Computed values

When an O atom (bonded to 1 In, 1 Ga and 2 Zn; 3.54 Å from the defect) at interstitial H (charge -1; as a hydroxyl; nearest metals Ga at 2.5 Å, In at 2.7 Å, In at 3.0 Å, In at 3.0 Å and In at 3.3 Å) in amorphous InGaZnO_x (In/Ga/Zn molar ratio 3/1/1) is calculated with HSE06 on r2SCAN geometries (remark: such values missed their lab check; a learned potential made the glass; it may ionize in a larger cell; metals trap two of the electrons, and in HSE06 such forms are almost never as stable as charge +1; includes a lasting rearrangement of the glass), the C_Q (e²qQ/h) of ¹⁷O is -1.68 MHz. When an O atom (bonded to 2 In and 1 Ga; 3.56 Å from the defect) at an O vacancy (charge 0; the missing O was bonded to 2 In and 1 Ga; nearest metals Ga at 1.6 Å, In at 2.0 Å, In at 2.6 Å, In at 2.9 Å and In at 3.7 Å) in amorphous In-Ga mixed oxide with a molar In-to-Ga ratio of 3:1 is calculated with LAK on r2SCAN geometries (remark: such values missed their lab check; a learned potential made the glass), the C_Q (e²qQ/h) of ¹⁷O is 5.09 MHz. When a free-standing 0.73 nm thick (111) film of Mo (Im-3m) (8 atomic layers, with 5.8 H atoms/nm² adsorbed in an ordered layer on the top face) is calculated with RPBE on rescaled r2SCAN geometries, the DOS(EF) normalised by the number of atoms in the conductor is 0.816 states/(eV atom). When the asymmetric 40.5° grain boundary (5 -14 3)/(-5 -13 6) (Σ23) in fcc Au is calculated with RPBE (remark: not checked against measurements; sensitive to the k-points), the grain boundary energy is 0.35 J m⁻². When the reaction (CH3)3CNH2(g) → 5/4 C(s) + 1/2 N2(g) + 11/4 CH4(g) is calculated with optB88-vdW//rev-vdW-DF2 (remark: not checked against measurements), the reaction energy without zero-point or thermal corrections is -0.62 eV, the reaction free energy at 200 °C with each gas at 1 bar is -2.29 eV, the reaction free energy at 300 °C with each gas at 1 bar is -2.58 eV and the reaction free energy at 400 °C with each gas at 1 bar is -2.87 eV. We ran r2SCAN+rVV10 on the reaction O-H* + Hf(NO3)4 → O-Hf(NO3)3* + HNO3 on model SiOCH: methylated a-SiO2, 2.8 Si-CH3 nm⁻², 1.4 OH nm⁻² (A = 1.45 nm² per cell) (remark: one patch of a glass that a learned potential made; the saddle covers only an earlier part of the step; the slab may have a lower form) and found that its H–O separation at the saddle point for the bond that forms is 1.69 Å, its Hf–O separation at the saddle point for the bond that forms is 2.23 Å, its dTS(O–H) of the bond cleaved in the reaction is 0.99 Å, its shorter of the two scissile hafnium–oxygen bond distances at the transition state is 2.15 Å, its hafnium–oxygen distance in the transition state for the longer of the two such bonds broken in the reaction is 2.88 Å and its minimum possible magnitude of the transition state's imaginary frequency is 119 cm⁻¹. We ran r2SCAN+rVV10 on wurtzite Al0.75Sc0.25N alloyed with Y at 16.7% of the cation sites (fully relaxed, single Al28Sc12Y8N48 SQS, single domain) (remark: this method missed its lab check) and found that its piezoelectric modulus d33 is 26.7 pm/V, its piezoelectric modulus d31 is -10.3 pm/V, its piezoelectric modulus d15 is -3.5 pm/V and its effective d33,f of a film clamped by its substrate, along c is 13.05 pm/V. When H solute atom at a CSL interface of Cu(111) and Ru(0001) (one impurity atom per 0.72 nm², near-coincidence match of 13:12 surface cells, in-plane rotation 16.1°, misfit accommodated by straining the ruthenium -2.7% and -2.7%) is calculated with GGA-PBEsol (remark: the same calculation in r2SCAN missed its lab check; an idealized interface, with no sites tried inside the Ru; the conductor would break within itself first), the ΔW_sep per solute atom (Rice-Wang), solute on the Cu fracture surface, negative for embrittlement is -0.32 eV. We ran PBE0-D3(BJ)//ωB97X-D3(BJ) on the gas-phase ion-pair formation e⁻ + AlF(OH)2 → AlF(OH)⁺ + OH⁻ + e⁻ (remark: not checked against measurements) and found that its 0 K thermochemical threshold energy is 11.72 eV. When an Al atom (bonded to 2 C and Cl, and to 3 Ru of the surface) of intact adsorbed AlMe2Cl on clean (0001) surface of ruthenium (adsorption density 0.99 nm⁻²) is calculated with r2SCAN+rVV10 (remark: at best metastable, as a reacted form is lower), the interatomic distance between bonded Al and C atoms is 2.00 Å, the interatomic distance between bonded Al and Cl atoms is 2.23 Å, the distance from Al to the nearest surface Ru atom is 2.51 Å, the largest Al(adsorbate)–Ru(surface) bond distance is 2.62 Å and the height above the topmost non-hydrogen atom of the adsorbate-free surface is 2.0 Å. When the reaction SiI* → I* + Si* on Si-terminated ZrSi2(021) (axes c < a < b) is calculated with RPBE//rev-vdW-DF2, the activation energy from the adsorbed reactant is 0.64 eV. We ran ωB97M-V/SMD//B3LYP-D4 on the aqueous cleavage of the Si-O bond of Si(OH)2-O in the ring Si(OH)2O(Si(OH)2O)3 (a cluster model of SiO2) by OH⁻ (3 extra explicit H2O, [etchant] = 1 M, associative pathway) (remark: this method missed its lab check) and found that its Gibbs free energy of association of the separated reactants into the reactant complex at 25 °C is -50.5 kJ mol⁻¹, its relative Gibbs energy of TS1 (Si-O bond forming and H transfer, 25 °C, separated reactants taken as zero) is -5.9 kJ mol⁻¹, its ΔG of the adduct intermediate with respect to the separate reactants at 25 °C is -13.3 kJ mol⁻¹, its Gibbs free energy of TS2 (Si–O bond cleavage) relative to the separated reactants at 25 °C is 0.6 kJ mol⁻¹ and its ΔG of the product complex vs. separated reactants (25 °C) is -35.5 kJ mol⁻¹. When an O atom (bonded to 2 In and 1 Ga; 2.76 Å from the defect) at an O vacancy holding two H (charge 0; as two H on metals; the missing O was bonded to 1 In and 2 Ga; nearest metals Ga at 1.9 Å, In at 2.4 Å, In at 3.1 Å, Ga at 3.3 Å and Ga at 3.4 Å) in amorphous In-Ga mixed oxide with a molar In-to-Ga ratio of 1:2 is calculated with r²SCAN (remark: such values missed their lab check; a learned potential made the glass; includes a lasting rearrangement of the glass), the C_Q (e²qQ/h) of ¹⁷O is 6.49 MHz and the quadrupole asymmetry parameter η is 0.48. When SF6 adsorbed on bare monoclinic HfO2(-111) (coverage 0.76 per nm², intact) is calculated with ωB97M-V//r2SCAN+rVV10 (remark: not checked against measurements), the energy of adsorption, negative when adsorption is favorable is -0.44 eV. We ran r²SCAN on the fcc Rh(111) / Pd3Si-terminated Fe2P-type Pd2Si(0001) junction (bottom-up sequence, lattice matching 16:3 (surface cells), largest strain 2.1%, in-plane rotation of close-packed rows 21° per successive crystal) (remark: an idealized interface; a lower structure may exist) and found that its areal Bader charge density of the bottom Rh is -2.1 e/nm² and its upper-Pd2Si net Bader charge per unit area is 2.1 e/nm². When O(C) in 4H-SiC (4H polytype, charge +2, C3v symmetry, atom: the defect's O, with 4 Si as neighbours) is calculated with RPBE at r2SCAN's lattice, the highest single-atom vibrational wavenumber with all other atoms frozen is 383 cm⁻¹. When H_i in an m-HfO2(010) stack with W(110) electrodes on both sides (d = 2.0 Å from the electrode's outermost plane, interface 1, 9.4×10¹³ cm^-2) is calculated with GGA-PBEsol (remark: one site in one model; not checked against measurements), the E^f at EF of the metal electrode, vs. H2 molecules is -0.93 eV. When an isolated neutral Tc–Tc atom pair (lowest-lying state found, measured from the free-atom dissociation limit) is calculated with scalar-relativistic r2SCAN (remark: not checked against measurements; r2SCAN's free Tc atom has a configuration that isn't the lowest in CCSD(T)), the potential energy of interaction with the atoms 1.6 Å apart is 1.927 eV, the potential energy of interaction with the atoms 1.8 Å apart is -2.525 eV and the potential energy of interaction with the atoms 2 Å apart is -2.914 eV. We ran GGA-PBEsol on vacancy-mediated P diffusion on the As sublattice in zinc-blende GaAs (path: the lowest for long-range travel, charge +1) (remark: a rival form or path lies close; the same calculation in r2SCAN missed its lab check) and found that its lowest eigenvalue of the saddle-point elastic dipole tensor relative to the orientation-averaged ground state (positive for lattice expansion) is -5.2 eV, its intermediate principal component of the activation elastic dipole, saddle point minus orientation-averaged ground state (positive if it expands the crystal) is -1.4 eV and its ΔP_max, largest principal elastic dipole of the transition state after subtracting the orientation-averaged ground-state dipole (positive for dilatation of the crystal) is 13.7 eV. When the gas-phase reaction AlH2(NEtMe) → AlH2 + NEtMe is calculated with CCSD(T)//PBE0-D3(BJ) (remark: not checked against measurements), the DH_298 (bond dissociation enthalpy) is 400.8 kJ mol⁻¹. When gaseous RhH(acac)(NH2) (acac: acetylacetonate) is calculated with PW6B95-D3(BJ)//ωB97X-D3(BJ), the singlet–triplet gap (ET − ES) is 29.7 kJ mol⁻¹. We ran r2SCAN+rVV10//PBE0-D3(BJ) on the gas-phase reaction Ni(acac)2 → Ni(acac)(CH3) + CH3C(O)CHCO (acac: acetylacetonate) (remark: not checked against measurements; a ground state's spin is unsure) and found that its reaction enthalpy at 298 K is 301.9 kJ mol⁻¹. We ran ωB97M-V//ωB97X-D3(BJ) on F atom loss from gaseous W(CF3)F5 to form W(CF3)F4 (remark: not checked against measurements) and found that its 0 K bond dissociation energy is 4.29 eV. We ran scalar-relativistic MP2 on a single gas-phase pair of neutral Ar and Ti atoms (lowest-lying state found, measured from the free-atom dissociation limit) (remark: not checked against measurements) and found that its potential energy of interaction with the atoms 1.2 Å apart is 39.64 eV, its potential energy of interaction with the atoms 1.3 Å apart is 27.43 eV, its potential energy of interaction with the atoms 1.4 Å apart is 19.00 eV, its potential energy of interaction with the atoms 1.5 Å apart is 13.34 eV, its potential energy of interaction with the atoms 1.6 Å apart is 9.352 eV and its potential energy of interaction with the atoms 1.8 Å apart is 4.515 eV. We ran RPBE ΔSCF on r2SCAN+rVV10 geometries on a C atom (bonded to 3 H and C) of intact adsorbed acetic acid on pristine (010) facet of Pnma NiSi (smallest lattice constant b) (adsorption density 0.89 nm⁻²) (remark: its lab check passed, but had no case like this; the thin slab distorts; the surface is metastable, as it has a lower form; at best metastable, as a reacted form is lower) and found that its binding energy Eb of the carbon 1s level with respect to the Fermi energy after calibration to one experimental line is 284.79 eV. We ran r2SCAN+rVV10 on the reaction SiH4(g) → SiH3* + H* (dissociative adsorption; SiH3 goes to the Ge atom and H to the Si atom) at two neighbouring rebonded atoms at a step's foot (bare Si and bare Ge) on otherwise H-terminated Si(001)-(2×1) with rebonded SB steps (A = 4.73 nm² per surface cell) and found that its zero-point energy correction to the activation energy from the adsorbed state is -0.04 eV, its zero-point vibrational energy (ZPVE) correction to the TS energy, relative to the separated reactants is -0.01 eV, its ΔE_ZPE of adsorption, prior to reaction is 0.03 eV and its zero-point vibrational contribution to the energy of reaction, with the separated reactants as the zero of energy and the product as the final state is 0.05 eV. When Ta (#229) (relaxed [100] tensile loading at a fixed hydrostatic pressure of 8 GPa, with the pressurized crystal as the stress and strain reference) is calculated with r²SCAN, the true stress in tension at 1% strain is 1.59 GPa, the true stress in tension at 2.5% strain is 3.99 GPa, the true stress in tension at 5% strain is 7.66 GPa, the true stress in tension at 7.5% strain is 10.4 GPa, the true stress in tension at 10% strain is 12.8 GPa and the true stress in tension at 12.5% strain is 14.5 GPa. We ran HSE06-D3(BJ)//r2SCAN+rVV10 on the reaction H* + H* → H2(g) (recombinative desorption) at two neighbouring top atoms (Ga-H and Ga-H) on H-covered GaN(0001), with one Si atom in the nearest like top site that isn't bonded to the site (H on three top atoms in four, 1.05 nm² cell) (remark: not checked against measurements; its electronic state is in doubt) and found that its energy change of reaction, final state = separated products is 2.39 eV and its E_des of the gaseous product is 0.30 eV. We ran PBEsol ΔSCF on r2SCAN+rVV10 geometries on a surface N atom (bonded to 3 H and Si; donating an H bond to N, donating an H bond to O; level with the adsorbate-free surface's top heavy atom) beside reacted CF3COOH (split into C2F3O2 (with no bond to the surface) and H (on N)) on NH2/NH-terminated β-Si3N4(0001) with 6.0 NH2 nm⁻² and 6.0 NH nm⁻² (adsorption density 0.67 nm⁻²) (remark: its lab check passed, but had no case like this; other products may be lower) and found that its N 1s BE (vs. E_vac of the adsorbate-free surface, one-point calibration to experiment) is 404.16 eV and its EB(N 1s) − EB(substrate N 1s) is 3.61 eV. We ran HSE06 on r2SCAN geometries on a Ga atom (bonded to 5 O; 3.94 Å from the defect) at an O vacancy holding one H (charge +1; as H on metal; the missing O was bonded to 1 Ga and 2 Zn; nearest metals Ga at 1.7 Å, Zn at 2.2 Å, Zn at 2.3 Å, Ga at 3.2 Å and Ga at 3.4 Å) in amorphous InGaZnO4 (remark: such values missed their lab check; a learned potential made the glass) and found that its ⁷¹Ga NMR quadrupolar coupling parameter C_Q is 26.5 MHz. We ran r2SCAN+rVV10 on a shorted capacitor of tetragonal (P4mm) BaTiO3 (001) between Pt(001) electrodes (17 cation planes thick, ending in TiO2, at -2% biaxial strain, fcc Pt strained to fit the film, abrupt single-domain model, planes counted from the interface that the polarization points away from) (remark: not checked against measurements) and found that its PDOS of cation plane 13 at the Fermi level is 0.041 per eV per cation, its PDOS of cation plane 14 at the Fermi level is 0.0013 per eV per cation, its PDOS of cation plane 15 at the Fermi level is 0.18 per eV per cation, its PDOS of cation plane 16 at the Fermi level is 0.016 per eV per cation and its PDOS of cation plane 17 at the Fermi level is 0.15 per eV per cation. When the Σ19 (116)[1-10] symmetric tilt grain boundary in bcc Nb is calculated with PBEsol + Landauer transport (remark: the same calculation in r2SCAN missed its lab check), the resistance–area product (RA) is 0.627 fΩ m², the average electron reflection coefficient is 55.0 % and the Landauer conductance divided by cross-sectional area is 0.8774 ×10¹⁵ S/m².